Simulation summary

## In₂B₂N₃Sb (space group Cm)
rev-vdW-DF2 results
energy of formation: 0.1 eV per atom

## KNaNiF₄ (space group I4mm)
DFT-PBEsol results
energy of formation: -2.3 eV per atom

## L12 CuAu₃
DFT-PBE results
energy of formation: 0.0 eV per atom
experiment: CuAu3 (phase not stated): formation enthalpy = -16.1 kJ/mol (298 K)

## NbTaSe2Te2 (space group P-6m2)
rev-vdW-DF2 results
energy of formation: -0.6 eV per atom

## ordered Ta₀.₅Nb₀.₅Re (space group C2/m)
PET-OMat-S (machine-learned potential) results
energy of formation: -0.2 eV per atom

## Ca3SiS (space group P3m1)
DFT-PBEsol results
energy of formation: -0.8 eV per atom

## SrSnO₂ (space group P4mm)
SevenNet-l3i5+D3(BJ) (machine-learned potential) results
remark: doubtful: it relaxed to a cell whose proportions differ from the given one's by over 8%
energy of formation: -2.0 eV per atom

## La₂AgZn (space group P4/mmm)
BLYP results
energy of formation: -0.3 eV per atom

## ZrSi₃CGe₃ (space group Pmm2)
DFT-PBEsol results
energy of formation: 0.1 eV per atom

## MoReSe₄ (space group P-6m2)
revPBE results
remark: doubtful: it includes the strain energy of another functional's geometry
energy of formation: -0.3 eV per atom

## rutile titanium dioxide (space group P4₂/mnm)
DFT-r2SCAN results
remark: doubtful: it includes the strain energy of another functional's geometry
energy of formation: -3.3 eV per atom
experiment: formation enthalpy = -945 kJ/mol (rutile, 298 K)

## IrPtSi2 (space group Pmn21)
MACE-MPA-0 (machine-learned potential) results
energy of formation: -0.7 eV per atom

## Be₃La₂P₄ (space group P-6m2)
DFT-PBE results
energy of formation: -0.6 eV per atom

## Ru₄Co (space group R-3m)
PET-OMat-S (machine-learned potential) results
energy of formation: 0.2 eV per atom

## ordered GaSb₀.₈As₀.₂ (space group R3m)
DFT-PBE results
remark: doubtful: it includes the strain energy of another functional's geometry
energy of formation: -0.2 eV per atom

## In2GaSb3 (space group Imm2)
DFT-PBEsol results
energy of formation: -0.1 eV per atom

## SnSSe (space group P3m1)
optB86b-vdW results
energy of formation: -0.5 eV per atom

## RuMo₂Si₆ (space group P-3m1)
rSCAN results
remark: doubtful: it includes the strain energy of another functional's geometry
energy of formation: -0.1 eV per atom

## CsScMoWO₈ (space group P3m1)
RPBE results
energy of formation: -2.4 eV per atom

## ordered InP₀.₂₅As₀.₅Sb₀.₂₅ (space group Pmm2)
PET-OMAD-S (machine-learned potential) results
energy of formation: -0.2 eV per atom

## Ni4NbGe3 (space group Pm)
LAK results
remark: doubtful: it includes the strain energy of another functional's geometry
energy of formation: -0.1 eV per atom

## ordered LiTa₀.₅Nb₀.₅O₃ (space group R3), R3 order with 77% unlike pairs
MACE-MPA-0 (machine-learned potential) results
energy of formation: -2.7 eV per atom

## WZrS₂Se₂ (space group P3m1)
rev-vdW-DF2 results
energy of formation: -0.9 eV per atom

## Ca₂Mn₃Ge₂ (space group Pmma)
DFT-PBE results
energy of formation: -0.2 eV per atom

## YSc₂AlN₄ (space group Cccm)
DFT-PBE results
energy of formation: -1.5 eV per atom

## In₅SbSe₂Te₇ (space group P3m1)
rVV10 results
energy of formation: -0.2 eV per atom

## Ga₅BN₄As₂ (space group P3m1)
PET-OMAD-S (machine-learned potential) results
energy of formation: -0.3 eV per atom

## Pt₂Sn₃ (space group P6₃/mmc)
PET-OMAD-S (machine-learned potential) results
energy of formation: -0.5 eV per atom

## WP2 (space group Cmc21)
TPSS results
remark: doubtful: it includes the strain energy of another functional's geometry
energy of formation: -0.4 eV per atom

## CaLa₂TiO₆ (space group R-3)
DFT-PBE results
energy of formation: -3.3 eV per atom

## La₂PtSiO₆ (space group R-3)
AM05 results
remark: doubtful: it includes the strain energy of another functional's geometry
energy of formation: -2.4 eV per atom

## MoSSe, sheet
r2SCAN+SOC results
energy of formation: -0.9 eV per atom